| Crystal | Symmetry | Functional | Energy of formation [eV per atom] |
|---|---|---|---|
| MgAl2Ge2 | P-3m1, No. 164 | DFT-r2SCAN | -0.14 |